Computed values

| Compound | Symmetry | System | observed | Method | Remark | Result |
|---|---|---|---|---|---|---|
| Zr3HfO8 | Pmm2 | +1.5% uniaxial strain along [100], other dimensions held | - | PBEsol | doubtful | directionally averaged hole effective mass (harmonic mean) 1.583 m_0 |
| B<sub>2</sub>NP | P3m1 | - | - | r²SCAN | - | directionally averaged hole effective mass (harmonic mean) 0.309 m_0 |
| YSc2GaN4 | I4/mmm | - | - | PBEsol | - | directionally averaged hole effective mass (harmonic mean) 0.422 m_0; G<sub>H</sub> 122.3 GPa; Young's modulus (Voigt–Reuss–Hill average) 303.4 GPa; single-crystal elastic constant C11 332.3 GPa; single-crystal elastic constant C12 88.89 GPa |
| Be2ZnF6 | C222 | - | - | PBEsol | - | directionally averaged hole effective mass (harmonic mean) 3.664 m_0 |
| ordered Ba<sub>0.5</sub>Ca<sub>0.5</sub>TiO<sub>3</sub> | Imm2 | - | - | PBEsol | doubtful | directionally averaged hole effective mass (harmonic mean) 1.363 m_0 |
| AlGaInP<sub>3</sub> | Cm | at a pressure of 4 GPa | - | PBE | - | directionally averaged hole effective mass (harmonic mean) 0.273 m_0 |
| ScSbSeTe<sub>2</sub> | - | two-dimensional crystal | - | r²SCAN | - | directionally averaged hole effective mass (harmonic mean) 0.252 m_0 |
| rutile titanium dioxide | P4<sub>2</sub>/mnm | - | TiO2 (anatase, I41/amd): hole mass = 0.8 m_e | TASK | - | directionally averaged hole effective mass (harmonic mean) 2.398 m_0 |
| ordered Mg<sub>0.5</sub>Zn<sub>0.5</sub>O | P3m1 | (0001) plane strained biaxially by +2%, remaining dimensions unchanged | - | PBEsol | - | directionally averaged hole effective mass (harmonic mean) 0.881 m_0; strain energy E<sub>s</sub> 8.544 meV per atom; direction-averaged in-plane stress σ<sub>ip</sub> (positive for tension) 5.777 GPa |
| indium(I) iodide (InI) | - | two-dimensional crystal | - | PBEsol | - | directionally averaged hole effective mass (harmonic mean) 0.237 m_0 |
| ordered Mg<sub>0.4</sub>Zn<sub>0.6</sub>O | Cm | (001)-plane biaxial strain: +2.4% | - | PBEsol | - | directionally averaged hole effective mass (harmonic mean) 0.782 m_0; strain energy E<sub>s</sub> 5.457 meV per atom; direction-averaged in-plane stress σ<sub>ip</sub> (positive for tension) 3.065 GPa |
| ordered Sn<sub>0.25</sub>Ge<sub>0.25</sub>Si<sub>0.5</sub>O<sub>2</sub> | C2/m | - | - | PBEsol | - | directionally averaged hole effective mass (harmonic mean) 1.321 m_0 |
| Zn<sub>2</sub>MgS<sub>2</sub>Se | Imm2 | - | - | PBEsol | - | directionally averaged hole effective mass (harmonic mean) 0.419 m_0 |
| SbBN<sub>2</sub> | P-3m1 | - | - | LDA | - | directionally averaged hole effective mass (harmonic mean) 0.548 m_0 |
| TlMgH<sub>3</sub> | Pm-3m | - | - | LDA | - | directionally averaged hole effective mass (harmonic mean) 0.384 m_0 |
| Pt<sub>2</sub>SnS<sub>6</sub> | - | two-dimensional crystal | - | PBE | - | directionally averaged hole effective mass (harmonic mean) 0.993 m_0 |
| H<sub>4</sub>SnN<sub>2</sub>F<sub>2</sub> | C2/m | shear strain of +2.25% between the [001] and [010] directions | - | LDA | doubtful | directionally averaged hole effective mass (harmonic mean) 0.965 m_0 |
| YScTa2O8 | P2 | -0.8% biaxial strain in the (001) plane | - | PBE | - | directionally averaged hole effective mass (harmonic mean) 2.974 m_0 |
| ordered In<sub>0.6</sub>Al<sub>0.4</sub>P | R3m | - | - | PBE | - | directionally averaged hole effective mass (harmonic mean) 0.228 m_0; G<sub>H</sub> 36.30 GPa; Young's modulus (Voigt–Reuss–Hill average) 92.37 GPa; single-crystal elastic constant C11 122.3 GPa; single-crystal elastic constant C12 43.26 GPa |
| ScInGa2O6 | R3 | at 6 GPa | - | PBEsol | doubtful | directionally averaged hole effective mass (harmonic mean) 2.872 m_0 |
| ordered Sc<sub>0.5</sub>Al<sub>0.5</sub>N | R-3m | (11-20)-plane biaxial strain: -1% | - | TPSS | - | directionally averaged hole effective mass (harmonic mean) 0.473 m_0 |
| NbLaSr<sub>2</sub>O<sub>6</sub> | Pmm2 | (001)-plane biaxial strain: +3% | - | LDA | doubtful | directionally averaged hole effective mass (harmonic mean) 1.783 m_0 |
| ordered In<sub>0.5</sub>Ga<sub>0.5</sub>P<sub>0.5</sub>As<sub>0.5</sub> | I2<sub>1</sub>2<sub>1</sub>2<sub>1</sub> | -1.5% [010] uniaxial strain | - | PBEsol | - | directionally averaged hole effective mass (harmonic mean) 0.072 m_0; strain energy E<sub>s</sub> 1.131 meV per atom; σ (uniaxial, tension positive) -0.959 GPa |
| matlockite-type SrFCl | P4/nmm | - | - | GLLB-SC | doubtful | directionally averaged hole effective mass (harmonic mean) 1.858 m_0 |
| In<sub>2</sub>PBr | R3m | - | - | PBEsol+D3 | - | directionally averaged hole effective mass (harmonic mean) 0.555 m_0 |
| Li<sub>5</sub>SbO<sub>5</sub> | C2/m | - | - | LDA | - | directionally averaged hole effective mass (harmonic mean) 1.429 m_0 |
| cubic barium titanate | Pm-3m | shear strain of +3.6% between the [110] and [001] directions | - | PW91 | - | directionally averaged hole effective mass (harmonic mean) 1.171 m_0; strain energy E<sub>s</sub> 6.653 meV per atom; stress in shear 4.511 GPa |
| NaBiTi2O6 | C2/m | +2% biaxial strain in the (100) plane | - | PBE | doubtful | directionally averaged hole effective mass (harmonic mean) 1.161 m_0 |
| InSc<sub>2</sub>YN<sub>4</sub> | P2/m | - | - | r²SCAN | - | directionally averaged hole effective mass (harmonic mean) 0.446 m_0 |
| lead selenide (PbSe) | - | two-dimensional crystal, ε<sub>biax</sub> = +2.4% in plane | - | PBE | - | directionally averaged hole effective mass (harmonic mean) 0.159 m_0; strain energy E<sub>s</sub> 11.19 meV per atom; average in-plane stress σ<sub>2D</sub> (+ tensile, − compressive) 1.481 N/m |
| BaO2 | Pnma | - | - | LAK | doubtful | directionally averaged hole effective mass (harmonic mean) 2.607 m_0 |
| Ti<sub>3</sub>SnSe<sub>8</sub> | P-4 | - | - | PBEsol | - | directionally averaged hole effective mass (harmonic mean) 1.232 m_0 |